Calculated properties

MACE-MPA-0 (machine-learned potential) predicts that KSnP (R3m) has a ΔE$_f$ of -0.4 eV per atom.
MS0 predicts that RbSrMg$_4$ (F$\bar{4}$3m) has a ΔE$_f$ of 0.1 eV per atom.